Calculated properties

1. (Al, F)-codoped Pbcn HfO<sub>2</sub> with 12.5% of the cations replaced by Al and 6.25% of the anions by F, relaxed lattice parameters and positions (zero stress), one Hf<sub>28</sub>Al<sub>4</sub>O<sub>60</sub>F<sub>4</sub> SQS, no configurational averaging: r2SCAN+rVV10 (remark: not checked against measurements) shortest axis of the pseudocubic unit cell 4.861 angstrom, b<sub>pc</sub> (a<sub>pc</sub> ≤ b<sub>pc</sub> ≤ c<sub>pc</sub>) 5.147 angstrom, longest pseudocubic lattice parameter 5.617 angstrom
2. polar orthorhombic HfO<sub>2</sub> (S.G. 29, Pca21), 1.56% O site vacancies, uncompensated, lattice-matched to the (001) plane of the polar phase at +2% biaxial strain, in its own lowest-energy orientation, Hf<sub>32</sub>O<sub>63</sub> supercell: r2SCAN+rVV10 (remark: not checked against measurements) shortest axis of the pseudocubic unit cell 4.955 angstrom, b<sub>pc</sub> (a<sub>pc</sub> ≤ b<sub>pc</sub> ≤ c<sub>pc</sub>) 5.117 angstrom, longest pseudocubic lattice parameter 5.334 angstrom
3. tetragonal (P42/nmc) phase of Hf<sub>0.5</sub>Zr<sub>0.5</sub>O<sub>2</sub> doped with Sr on 3.12% of cation sites, with 1.56% of the O sites vacant for charge compensation, epitaxially strained to the (111) plane of the polar phase at +1% biaxial strain, in its own lowest-energy orientation, single Zr<sub>16</sub>Hf<sub>15</sub>SrO<sub>63</sub> SQS: DFT (LDA) (remark: not checked against measurements; the tetragonal cell is distorted, and is tetragonal only on average) shortest axis of the pseudocubic unit cell 5.048 angstrom, b<sub>pc</sub> (a<sub>pc</sub> ≤ b<sub>pc</sub> ≤ c<sub>pc</sub>) 5.048 angstrom, longest pseudocubic lattice parameter 5.135 angstrom
4. tetragonal (P42/nmc) phase of HfO<sub>2</sub> doped with Nd on 12.5% of cation sites, with 3.12% of the O sites vacant for charge compensation, relaxed lattice parameters and positions (zero stress), one Hf<sub>28</sub>Nd<sub>4</sub>O<sub>62</sub> SQS, no configurational averaging: r2SCAN+rVV10 (remark: not checked against measurements; the tetragonal cell is distorted, and is tetragonal only on average) shortest axis of the pseudocubic unit cell 5.112 angstrom, b<sub>pc</sub> (a<sub>pc</sub> ≤ b<sub>pc</sub> ≤ c<sub>pc</sub>) 5.120 angstrom, longest pseudocubic lattice parameter 5.171 angstrom
5. antipolar ZrO<sub>2</sub> (orthorhombic, Pbca, No. 61) with cation-site occupancies of 6.25% Al and 6.25% Y and a compensating O-site vacancy fraction of 3.12%, relaxed lattice parameters and positions (zero stress), one Zr<sub>28</sub>Al<sub>2</sub>Y<sub>2</sub>O<sub>62</sub> SQS, no configurational averaging: DFT-PBEsol (remark: not checked against measurements) shortest axis of the pseudocubic unit cell 5.045 angstrom, b<sub>pc</sub> (a<sub>pc</sub> ≤ b<sub>pc</sub> ≤ c<sub>pc</sub>) 5.074 angstrom, longest pseudocubic lattice parameter 5.211 angstrom
6. N-doped monoclinic HfO<sub>2</sub> (P21/c) with N on 3.12% of anion sites and charge-compensating vacancies on 1.56% of O sites, lattice-matched to the (111) plane of the polar phase at -2% biaxial strain, in its own lowest-energy orientation, Hf<sub>32</sub>O<sub>61</sub>N<sub>2</sub> supercell: DFT (r2SCAN) (remark: not checked against measurements; the monoclinic phase is strongly distorted) shortest axis of the pseudocubic unit cell 5.041 angstrom, b<sub>pc</sub> (a<sub>pc</sub> ≤ b<sub>pc</sub> ≤ c<sub>pc</sub>) 5.148 angstrom, longest pseudocubic lattice parameter 5.346 angstrom
7. monoclinic (P21/c) HfO2 with Al on 6.25% of the cation sites and compensating vacancies on 1.56% of the O sites, clamped to the polar phase's (111) plane at +2% biaxial strain, in its own lowest orientation, one quasi-random Hf30Al2O63 cell: DFT (r2SCAN) (remark: not checked against measurements) shortest axis of the pseudocubic unit cell 4.944 angstrom, b<sub>pc</sub> (a<sub>pc</sub> ≤ b<sub>pc</sub> ≤ c<sub>pc</sub>) 5.119 angstrom, longest pseudocubic lattice parameter 5.265 angstrom
8. antipolar o-HfO<sub>2</sub> (Pbca) with 3.12% Sr cation substitution compensated by 1.56% vacancies on the O sublattice, epitaxially strained to the (001) plane of the polar phase at -2% biaxial strain, in its own lowest-energy orientation, single Hf<sub>31</sub>SrO<sub>63</sub> SQS: DFT (LDA) (remark: not checked against measurements) shortest axis of the pseudocubic unit cell 4.882 angstrom, b<sub>pc</sub> (a<sub>pc</sub> ≤ b<sub>pc</sub> ≤ c<sub>pc</sub>) 5.089 angstrom, longest pseudocubic lattice parameter 5.198 angstrom
9. tetragonal P42/nmc ZrO<sub>2</sub> with Y and Ta substituting 3.12% and 3.12% of the cations, respectively, relaxed lattice parameters and positions (zero stress), one Zr<sub>30</sub>YTaO<sub>64</sub> SQS, no configurational averaging: DFT-PBEsol (remark: not checked against measurements) shortest axis of the pseudocubic unit cell 5.072 angstrom, b<sub>pc</sub> (a<sub>pc</sub> ≤ b<sub>pc</sub> ≤ c<sub>pc</sub>) 5.076 angstrom, longest pseudocubic lattice parameter 5.183 angstrom
10. tetragonal (P42/nmc) HfO<sub>2</sub>:Sc,H with Sc at a cation-site fraction of 3.12% and H at an anion-site fraction of 1.56%, relaxed lattice parameters and positions (zero stress), one Hf<sub>31</sub>ScO<sub>63</sub>H SQS, no configurational averaging: DFT (LDA) (remark: not checked against measurements) shortest axis of the pseudocubic unit cell 5.001 angstrom, b<sub>pc</sub> (a<sub>pc</sub> ≤ b<sub>pc</sub> ≤ c<sub>pc</sub>) 5.001 angstrom, longest pseudocubic lattice parameter 5.095 angstrom
11. antipolar HfO<sub>2</sub> (orthorhombic, Pbca, No. 61) with cation-site occupancies of 12.5% La and 6.25% Ce and a compensating O-site vacancy fraction of 3.12%, relaxed lattice parameters and positions (zero stress), one Hf<sub>26</sub>La<sub>4</sub>Ce<sub>2</sub>O<sub>62</sub> SQS, no configurational averaging: DFT (LDA) (remark: not checked against measurements) shortest axis of the pseudocubic unit cell 5.064 angstrom, b<sub>pc</sub> (a<sub>pc</sub> ≤ b<sub>pc</sub> ≤ c<sub>pc</sub>) 5.125 angstrom, longest pseudocubic lattice parameter 5.217 angstrom
12. (La,Ti):ZrO<sub>2</sub>, tetragonal P42/nmc, 12.5% La plus 6.25% Ti cation-site substitution with compensating vacancies on 3.12% of O sites, relaxed lattice parameters and positions (zero stress), one Zr<sub>26</sub>La<sub>4</sub>Ti<sub>2</sub>O<sub>62</sub> SQS, no configurational averaging: hybrid DFT (HSE06) (remark: not checked against measurements; the tetragonal cell is distorted, and is tetragonal only on average) shortest axis of the pseudocubic unit cell 5.147 angstrom, b<sub>pc</sub> (a<sub>pc</sub> ≤ b<sub>pc</sub> ≤ c<sub>pc</sub>) 5.182 angstrom, longest pseudocubic lattice parameter 5.189 angstrom
13. tetragonal (P42/nmc) HfO2 with Al on 6.25% of the cation sites, Ti on 3.12% of the cation sites and compensating vacancies on 1.56% of the O sites, stress-free, one quasi-random Hf29Al2TiO63 cell: hybrid DFT (HSE06) (remark: not checked against measurements; the tetragonal cell is distorted, and is tetragonal only on average) shortest axis of the pseudocubic unit cell 5.047 angstrom, b<sub>pc</sub> (a<sub>pc</sub> ≤ b<sub>pc</sub> ≤ c<sub>pc</sub>) 5.056 angstrom, longest pseudocubic lattice parameter 5.191 angstrom
14. Sc-Ta co-doped m-ZrO<sub>2</sub> (P21/c), 3.12 cat% Sc and 3.12 cat% Ta, relaxed lattice parameters and positions (zero stress), one Zr<sub>30</sub>ScTaO<sub>64</sub> SQS, no configurational averaging: hybrid DFT (HSE06) (remark: not checked against measurements) shortest axis of the pseudocubic unit cell 5.143 angstrom, b<sub>pc</sub> (a<sub>pc</sub> ≤ b<sub>pc</sub> ≤ c<sub>pc</sub>) 5.189 angstrom, longest pseudocubic lattice parameter 5.318 angstrom
15. (La,Ce):HfO<sub>2</sub>, tetragonal P42/nmc, 6.25% La plus 3.12% Ce cation-site substitution with compensating vacancies on 1.56% of O sites, relaxed lattice parameters and positions (zero stress), one Hf<sub>29</sub>La<sub>2</sub>CeO<sub>63</sub> SQS, no configurational averaging: r2SCAN+rVV10 (remark: not checked against measurements; the tetragonal cell is distorted, and is tetragonal only on average) shortest axis of the pseudocubic unit cell 5.111 angstrom, b<sub>pc</sub> (a<sub>pc</sub> ≤ b<sub>pc</sub> ≤ c<sub>pc</sub>) 5.133 angstrom, longest pseudocubic lattice parameter 5.159 angstrom
16. vacancy-compensated Be-doped Hf<sub>0.5</sub>Zr<sub>0.5</sub>O<sub>2</sub> (monoclinic, P21/c) with 6.25% Be on cation sites and 3.12% vacancies on O sites, relaxed lattice parameters and positions (zero stress), one Hf<sub>15</sub>Zr<sub>15</sub>Be<sub>2</sub>O<sub>62</sub> SQS, no configurational averaging: DFT (r2SCAN) (remark: not checked against measurements) shortest axis of the pseudocubic unit cell 5.145 angstrom, b<sub>pc</sub> (a<sub>pc</sub> ≤ b<sub>pc</sub> ≤ c<sub>pc</sub>) 5.167 angstrom, longest pseudocubic lattice parameter 5.331 angstrom
17. tetragonal (P42/nmc) Hf0.25Zr0.75O2 with Sr on 3.12% of the cation sites and compensating vacancies on 1.56% of the O sites, stress-free, one quasi-random Zr24Hf7SrO63 cell: DFT (r2SCAN) (remark: not checked against measurements; the tetragonal cell is distorted, and is tetragonal only on average) shortest axis of the pseudocubic unit cell 5.110 angstrom, b<sub>pc</sub> (a<sub>pc</sub> ≤ b<sub>pc</sub> ≤ c<sub>pc</sub>) 5.112 angstrom, longest pseudocubic lattice parameter 5.203 angstrom
18. tetragonal (P42/nmc) ZrO<sub>2</sub>:Ta,N with Ta at a cation-site fraction of 3.12% and N at an anion-site fraction of 1.56%, relaxed lattice parameters and positions (zero stress), one Zr<sub>31</sub>TaO<sub>63</sub>N SQS, no configurational averaging: hybrid DFT (HSE06) (remark: not checked against measurements) shortest axis of the pseudocubic unit cell 5.074 angstrom, b<sub>pc</sub> (a<sub>pc</sub> ≤ b<sub>pc</sub> ≤ c<sub>pc</sub>) 5.074 angstrom, longest pseudocubic lattice parameter 5.206 angstrom
19. vacancy-compensated Y-doped Hf<sub>0.5</sub>Zr<sub>0.5</sub>O<sub>2</sub> (monoclinic, P21/c) with 6.25% Y on cation sites and 1.56% vacancies on O sites, epitaxially strained to the (001) plane of the polar phase at +3% biaxial strain, in its own lowest-energy orientation, single Hf<sub>15</sub>Zr<sub>15</sub>Y<sub>2</sub>O<sub>63</sub> SQS: DFT (r2SCAN) (remark: not checked against measurements) shortest axis of the pseudocubic unit cell 5.137 angstrom, b<sub>pc</sub> (a<sub>pc</sub> ≤ b<sub>pc</sub> ≤ c<sub>pc</sub>) 5.219 angstrom, longest pseudocubic lattice parameter 5.436 angstrom
20. tetragonal (P42/nmc) phase of ZrO<sub>2</sub> doped with Ca on 3.12% of cation sites, with 1.56% of the O sites vacant for charge compensation, epitaxially strained to the (111) plane of the polar phase at +3% biaxial strain, in its own lowest-energy orientation, single Zr<sub>31</sub>CaO<sub>63</sub> SQS: DFT (LDA) (remark: not checked against measurements; the tetragonal cell is distorted, and is tetragonal only on average) shortest axis of the pseudocubic unit cell 5.091 angstrom, b<sub>pc</sub> (a<sub>pc</sub> ≤ b<sub>pc</sub> ≤ c<sub>pc</sub>) 5.106 angstrom, longest pseudocubic lattice parameter 5.190 angstrom
21. Si-substituted ZrO<sub>2</sub> with the tetragonal P42/nmc structure and an Si cation fraction of 6.25%, epitaxially strained to the (001) plane of the polar phase at -1% biaxial strain, in its own lowest-energy orientation, single Zr<sub>30</sub>Si<sub>2</sub>O<sub>64</sub> SQS: r2SCAN+rVV10 (remark: not checked against measurements; the tetragonal cell is distorted, and is tetragonal only on average) shortest axis of the pseudocubic unit cell 4.998 angstrom, b<sub>pc</sub> (a<sub>pc</sub> ≤ b<sub>pc</sub> ≤ c<sub>pc</sub>) 5.083 angstrom, longest pseudocubic lattice parameter 5.253 angstrom
22. tetragonal P42/nmc ZrO<sub>2</sub> with In and Nb substituting 12.5% and 12.5% of the cations, respectively, relaxed lattice parameters and positions (zero stress), one Zr<sub>24</sub>In<sub>4</sub>Nb<sub>4</sub>O<sub>64</sub> SQS, no configurational averaging: DFT (r2SCAN) (remark: not checked against measurements) shortest axis of the pseudocubic unit cell 5.090 angstrom, b<sub>pc</sub> (a<sub>pc</sub> ≤ b<sub>pc</sub> ≤ c<sub>pc</sub>) 5.093 angstrom, longest pseudocubic lattice parameter 5.280 angstrom
23. m-ZrO<sub>2</sub> (P21/c), film constrained in plane to the (011) net of the polar phase, biaxially strained by 0%, in its own energetically favored orientation: r2SCAN+rVV10 (remark: not checked against measurements) shortest axis of the pseudocubic unit cell 5.116 angstrom, b<sub>pc</sub> (a<sub>pc</sub> ≤ b<sub>pc</sub> ≤ c<sub>pc</sub>) 5.271 angstrom, longest pseudocubic lattice parameter 5.417 angstrom
24. Ce-substituted HfO<sub>2</sub> with the tetragonal P42/nmc structure and an Ce cation fraction of 18.8%, relaxed lattice parameters and positions (zero stress), one Hf<sub>26</sub>Ce<sub>6</sub>O<sub>64</sub> SQS, no configurational averaging: hybrid DFT (HSE06) (remark: not checked against measurements; the tetragonal cell is distorted, and is tetragonal only on average) shortest axis of the pseudocubic unit cell 5.148 angstrom, b<sub>pc</sub> (a<sub>pc</sub> ≤ b<sub>pc</sub> ≤ c<sub>pc</sub>) 5.149 angstrom, longest pseudocubic lattice parameter 5.225 angstrom